Computed values

amorphous In-Zn oxide (In:Zn = 1:2), O atom (bonded to 2 In and 2 Zn; 2.72 Å from the defect) at interstitial H (charge +1; as a hydroxyl; nearest metals Zn at 2.5 Å, In at 2.6 Å, Zn at 2.6 Å, Zn at 2.6 Å and In at 3.0 Å) by HSE06 on r²SCAN geometries (remark: such values missed their lab check; a learned potential made the glass; includes a lasting rearrangement of the glass) → ¹⁷O quadrupole coupling C_Q (eQV_zz/h) -1.95 MHz
zinc-blende InSb (F-43m), Cd on In's site, with the pure elements as reservoirs by HSE06 (remark: an unsure finite-size correction; not checked against measurements) → defect formation energy E^f for a mid-gap Fermi level 0.56 eV, most stable charge state with the Fermi level at midgap -1 e, E_form at the VBM (q = -1) 0.74 eV
Al3Sc (Pm-3m), free-standing 1.3 nm thick (110) film, 9 atomic layers, both faces Al-terminated, with 4.2 Cl atoms/nm² adsorbed in an ordered layer on the top face by r2SCAN → relaxed interlayer spacing d_1,2 (layers numbered from the top) 1.370 Å, relaxed interlayer spacing d_2,3 (layers numbered from the top) 1.508 Å, relaxed interlayer spacing d_3,4 (layers numbered from the top) 1.436 Å
Al3Hf (I4/mmm), C(i)–v(Hf) pair, Strukturbericht D0_22 by LAK + defect scattering theory (remark: not checked against measurements; probably only metastable against splitting into two defects) → Tr(Δρ_0)/(3c) (c → 0) 31.1 μΩ cm per at.%
amorphous Si3N4 with 4.3 NH2 and 4.3 NH per nm², reaction NH2* + H2O2 → OOH* + NH3 (surface group's replacement), simulation cell of area 1.16 nm² by RPBE//r²SCAN+rVV10 (remark: not checked against measurements; its edge-sharing tetrahedra may be unusually reactive; one patch of a glass that a learned potential made) → energy barrier relative to the adsorbed reactants 1.23 eV, saddle-point energy relative to the reactant asymptote 0.93 eV, ΔE‡_rev (adsorbed products → TS) 1.22 eV
H2O2/NH3(aq) oxidation of the Si-H bond of Si(OH)-H at the edge of an H-passivated 10-Si-atom cage cut from bulk silicon, mimicking (100) silicon, 3 additional explicit water molecules, 1 M preassociated etchant, stepwise oxidation by ωB97M-V/SMD//B3LYP-D4 (remark: this method missed its lab check; probably too high, as this functional overestimates saddles with a long O-O bond) → Gibbs free energy of activation ΔG‡ at 25 °C for the greatest climb from the reactants or any previously reached minimum 82.2 kJ mol⁻¹, log10 k (Eyring, per bond, k in s⁻¹, 25 °C, 1 M preassociated etchant) -1.6
Dy2O3 (Ia-3), La on Dy's site, on the 8a site with 6 O neighbours at a mean 2.28 Å, with the pure elements as reservoirs by r²SCAN with HSE06 band edges (remark: the guest's 4f shell is frozen; not checked against measurements) → defect formation energy E^f for a mid-gap Fermi level 0.51 eV
van der Waals heterostructure of monolayer GaS on polar monolayer Ga2Te3 (α-In2Se3 structure), 2×2/√3×√3 stacking, 30° rotation, mismatch taken up by the polar layer, its dipole and fourfold-coordinated side facing GaS by optB86b-vdW (remark: not checked against measurements) → energy of the valence band top measured from the vacuum level above -4.602 eV, energy of the conduction band bottom with the top-side vacuum level set to zero -4.381 eV
GaP(110), otherwise clean, reaction C2H5* + H* → C2H6(g) (recombinative desorption) at two top atoms that face each other across a trough (Ga-C2H5 and P-H), simulation cell of area 1.25 nm² by r²SCAN+rVV10 (remark: not checked against measurements) → energy of reaction including desorption of the gaseous product -0.24 eV, surface reaction energy before desorption of the gaseous product -0.52 eV, volatile by-product desorption energy 0.28 eV
Si-substituted Mo site at the tetragonal MoSi2(110)–bcc Ta(110) coincidence-lattice interface, 1 antisite per 1.06 nm², 3:7 surface-cell coincidence, twist 24.7°, Ta strain 1.4% and -3.1% by r2SCAN (remark: not checked against measurements; an idealized interface, with no sites tried inside the Ta) → E_seg,min (from a substitutional site in bulk MoSi2, negative if bound) -3.04 eV
hydroxylated α-cristobalite SiO2(101) (single silanols, 4.9 OH/nm²), C atom (bonded to 3 H and C; one of 10 alike) of intact adsorbed bis(N,N'-diisopropylacetamidinato)magnesium, surface coverage 0.61 nm⁻² by r²SCAN+rVV10 (remark: at best metastable, as a reacted form is lower) → d(C–H) 1.09 Å, bond length d(C-C) 1.52 Å, height relative to the topmost heavy atom of the surface before adsorption 3.9 Å
ordered Mg0.125Zn0.875Se (F-43m), Re(Mg), atomically ordered alloy by r2SCAN → Bader charge of the Re atom in charge state +3 1.04 e, Bader charge of the Re atom in charge state +2 0.94 e, Bader charge of the Re atom in charge state +1 0.81 e